Task: estimate the PBEsol ΔSCF on r2SCAN+rVV10 geometries result for an O atom (in CH2O; bonded to H and C, and to Ta of the surface) of reacted HCOOH (split into CH2O (on Ta) and O (on Ta)) on bare θ-TaN(0001), ending in Ta (coverage = 1.12/nm2) (remark: its lab check passed, but had no case like this; the surface is metastable, as it has a lower form; other products may be lower).
Answer: O 1s core-level binding energy (CLBE, Fermi-level reference, aligned to one measured peak) 532.78 eV

Q: What does HSE06 ΔSCF on r2SCAN+rVV10 geometries give for an O atom (in CH4InO; bonded to H and In; accepting 2 H bonds from O) of the adsorbed product of the step O-InMe2* + H2O → O-InMe(OH)* + CH4 (earlier: InMe3 binds at O-H and loses Me as CH4) on hydroxylated rutile SnO2(110), with 4.7 terminal OH and 4.7 bridging OH per nm² (coverage 0.78 per nm²) (remark: its lab check passed, but had no case like this; the product may have lower forms)?
A: The O 1s BE (vs. E_vac of the adsorbate-free surface, one-point calibration to experiment) is 537.33 eV and the O 1s binding energy shift relative to the substrate peak is 1.29 eV.

Q: What does r2SCAN ΔSCF on r2SCAN+rVV10 geometries give for a surface O atom (bonded to 4 La; 0.8 Å below the adsorbate-free surface's top heavy atom; one of 2 alike) beside reacted NF3 (split into NO (with O from the slab, on La and O) and 3 × F (on La)) on unfunctionalized (0001) face of hexagonal La2O3 (coverage = 0.83/nm2) (remark: its lab check passed, but had no case like this; other products may be lower; a little less sure, as it converged slowly)?
A: The O 1s BE (vs. E_vac of the adsorbate-free surface, one-point calibration to experiment) is 533.13 eV.

Q: What does r2SCAN ΔSCF on r2SCAN+rVV10 geometries give for a surface O atom (bonded to 3 Hf; 4.7 Å below the adsorbate-free surface's top heavy atom; one of 2 alike) beside intact adsorbed TaCl5 on fluorinated m-HfO2(-111) slab with 18.3 F atoms per nm² of surface (coverage = 0.76/nm2) (remark: its lab check passed, but had no case like this; the surface is metastable, as it has a lower form; partly dissociated, with a bond stretched by over 18%; a bond of the surface opens)?
A: The O 1s BE (vs. E_vac of the adsorbate-free surface, one-point calibration to experiment) is 537.39 eV, the O 1s binding energy shift relative to the substrate peak is -0.45 eV, the initial-state contribution to the O 1s core-level shift relative to the substrate peak is -0.33 eV and the final-state (screening) contribution to the O 1s binding energy shift from the substrate line is -0.12 eV.

Q: What does PBEsol ΔSCF on r2SCAN+rVV10 geometries give for an O atom (in C4H12O4Ti; bonded to C and Ti; O-C 1.40 Å, O-Ti 1.81 Å; one of 2 alike) of reacted Ti(OMe)4 (turned into C4H12ClO4Ti (with Cl from the slab, on Si)) on (2×1)-reconstructed Si(100) surface with each dimer atom capped by one Cl (coverage = 0.85/nm2) (remark: its lab check passed, but had no case like this; other products may be lower)?
A: The O 1s BE (vs. E_vac of the adsorbate-free surface, one-point calibration to experiment) is 536.56 eV.

Task: estimate the r2SCAN ΔSCF on r2SCAN+rVV10 geometries result for a surface O atom (bonded to H and Si, and to Hf of the adsorbate; level with the adsorbate-free surface's top heavy atom) beside the adsorbed product of the step O-Hf(NEt2)3* + H2S → O-Hf(NEt2)2(SH)* + HNEt2 (earlier: Hf(NEt2)4 binds at O-H and loses NEt2 as HNEt2) on OH-terminated α-cristobalite SiO2(101) bearing 4.9 single Si–OH groups per square nanometer (coverage = 0.61/nm2) (remark: its lab check passed, but had no case like this; the product may have lower forms).
Answer: O 1s BE (vs. E_vac of the adsorbate-free surface, one-point calibration to experiment) 538.86 eV, O 1s binding energy shift relative to the substrate peak 0.88 eV, initial-state contribution to the O 1s core-level shift relative to the substrate peak 0.87 eV and final-state (screening) contribution to the O 1s binding energy shift from the substrate line 0.01 eV

Task: estimate the HSE06 ΔSCF on r2SCAN+rVV10 geometries result for a surface O atom (bonded to H and Zr, and to Hf of the adsorbate; 0.9 Å above the adsorbate-free surface's top heavy atom) beside intact adsorbed HfI4 on (-111)-oriented monoclinic ZrO2 after surface hydroxylation (4.5 × 10¹⁴ OH/cm² in bridging sites) (coverage = 0.75/nm2) (remark: its lab check passed, but had no case like this; a bond of the surface opens).
Answer: O 1s BE (vs. E_vac of the adsorbate-free surface, one-point calibration to experiment) 536.39 eV and O 1s binding energy shift relative to the substrate peak 1.76 eV

Task: estimate the r2SCAN ΔSCF on r2SCAN+rVV10 geometries result for a surface O atom (bonded to H and In, and to Ga of the adsorbate; donating an H bond to O; 0.3 Å above the adsorbate-free surface's top heavy atom) beside the adsorbed product of the step O-GaEt2* + H2O → O-GaEt(OH)* + C2H6 (earlier: GaEt3 binds at O-H and loses Et as C2H6) on amorphous InGaZnO4 surface with OH at an areal density of 6.9 nm⁻² (coverage = 0.86/nm2) (remark: its lab check passed, but had no case like this; one small patch, and a learned potential made the glass; the surface is metastable, as it has a lower form; the product may have lower forms).
Answer: O 1s BE (vs. E_vac of the adsorbate-free surface, one-point calibration to experiment) 536.14 eV, O 1s binding energy shift relative to the substrate peak 1.60 eV, initial-state contribution to the O 1s core-level shift relative to the substrate peak 0.47 eV and final-state (screening) contribution to the O 1s binding energy shift from the substrate line 1.13 eV

Task: estimate the r2SCAN ΔSCF on r2SCAN+rVV10 geometries result for an O atom (in C2H7O3Sn; bonded to C and Sn) of the adsorbed product of the step O-Sn(OMe)3* + H2O → O-Sn(OH)(OMe)2* + MeOH (earlier: Sn(OMe)4 monomer binds at O-H and loses OMe as MeOH) on hydroxylated wurtzite ZnO(0001), with 5.6 bridging OH per nm² (coverage 0.92 per nm²) (remark: its lab check passed, but had no case like this; the slab has an unscreened polarization field; the slab's own field lowers the top's lines by roughly 0.2 eV against the substrate's; the product may have lower forms).
Answer: O 1s BE (vs. E_vac of the adsorbate-free surface, one-point calibration to experiment) 534.25 eV, O 1s binding energy shift relative to the substrate peak 0.97 eV and initial-state contribution to the O 1s core-level shift relative to the substrate peak -0.07 eV

Q: What does r2SCAN ΔSCF on r2SCAN+rVV10 geometries give for a surface O atom (bonded to Ga, and to C of the adsorbate; 0.1 Å below the adsorbate-free surface's top heavy atom) beside reacted hexafluorobutadiene (split into F (on Ga) and C4F5 (on Ga and O)) on clean β-Ga2O3(010) slab (coverage = 0.73/nm2) (remark: its lab check passed, but had no case like this; the surface is metastable, as it has a lower form; other products may be lower)?
A: The O 1s BE (vs. E_vac of the adsorbate-free surface, one-point calibration to experiment) is 538.63 eV, the O 1s binding energy shift relative to the substrate peak is 2.29 eV, the initial-state contribution to the O 1s core-level shift relative to the substrate peak is 1.63 eV and the final-state (screening) contribution to the O 1s binding energy shift from the substrate line is 0.66 eV.

Q: What does PBEsol ΔSCF on r2SCAN+rVV10 geometries give for an O atom (in C5H7O2; bonded to C, and to 2 Rh of the surface) of the adsorbed product of the step Cu(acac)2 → Cu(acac)* + acac* on bare (111)-oriented rhodium surface (coverage = 1.01/nm2) (remark: its lab check passed, but had no case like this; the product may have lower forms)?
A: The O 1s core-level binding energy (CLBE, Fermi-level reference, aligned to one measured peak) is 530.70 eV.

Q: What does r2SCAN ΔSCF on r2SCAN+rVV10 geometries give for an O atom (in O3Ru; bonded to Ru) of reacted RuO4 (split into O2Ru (on Ge and Si), O (on Ge and Si) and O (on Si)) on Si0.5Ge0.5(100)-(2×1), with one Cl on each dimer atom (coverage 0.82 per nm²) (remark: its lab check passed, but had no case like this; one random arrangement of the alloy; other products may be lower; less sure, as electrons probably drifted into a level that the hole pulls down)?
A: The O 1s BE (vs. E_vac of the adsorbate-free surface, one-point calibration to experiment) is 536.11 eV.

Task: estimate the HSE06 ΔSCF on r2SCAN+rVV10 geometries result for a surface O atom (bonded to 3 Y, and to Al of the adsorbate; 0.3 Å below the adsorbate-free surface's top heavy atom) beside the adsorbed product of the step O-H* + AlMe3 → O-AlMe2* + CH4 on hydroxylated bixbyite Y2O3(111) surface with 3.1 bridging OH groups per nm² (coverage = 0.52/nm2) (remark: its lab check passed, but had no case like this; the product may have lower forms).
Answer: O 1s BE (vs. E_vac of the adsorbate-free surface, one-point calibration to experiment) 533.60 eV and O 1s binding energy shift relative to the substrate peak 0.79 eV

Task: estimate the HSE06 ΔSCF on r2SCAN+rVV10 geometries result for a surface O atom (bonded to H and Ta, and to Zr of the adsorbate; donating an H bond to O; 1.2 Å below the adsorbate-free surface's top heavy atom) beside the adsorbed product of the step O-H* + Zr(NEtMe)4 → O-Zr(NEtMe)3* + HNEtMe on amorphous Ta2O5 with 4.7 OH per nm² (coverage 0.79 per nm²) (remark: its lab check passed, but had no case like this; one small patch, and a learned potential made the glass; the surface is metastable, as it has a lower form; the product may have lower forms).
Answer: O 1s BE (vs. E_vac of the adsorbate-free surface, one-point calibration to experiment) 536.29 eV and O 1s binding energy shift relative to the substrate peak 0.98 eV

Task: estimate the HSE06 ΔSCF on r2SCAN+rVV10 geometries result for a surface O atom (bonded to 5 Mg, and to Al of the adsorbate; 0.3 Å above the adsorbate-free surface's top heavy atom) beside intact adsorbed AlMe2(OiPr) on clean MgO(100) surface (coverage = 0.71/nm2) (remark: its lab check passed, but had no case like this).
Answer: O 1s BE (vs. E_vac of the adsorbate-free surface, one-point calibration to experiment) 534.70 eV and O 1s binding energy shift relative to the substrate peak 1.00 eV

Q: What does PBEsol ΔSCF on r2SCAN+rVV10 geometries give for a surface O atom (bonded to 3 Ru, and to Hf of the adsorbate; 0.1 Å above the adsorbate-free surface's top heavy atom) beside intact adsorbed Hf(MeCp)2Me(OMe) on Ru(0001), with a quarter layer of O in hcp hollows (2×2) (coverage 0.57 per nm²) (remark: its lab check passed, but had no case like this; at best metastable, as a reacted form is lower)?
A: The O 1s core-level binding energy (CLBE, Fermi-level reference, aligned to one measured peak) is 530.83 eV.